DFT results

At the PBEsol level, the band of the symmetric Si-C stretch of CH3 bonded to Si (one mode per cell) at the reacting site after the step SiHMe3 → SiMe3* + H* on bare Ir(111) (1.0 nm² cell) (remark: the product may have lower forms) shows an average length of the stretching bonds of 1.883 Å.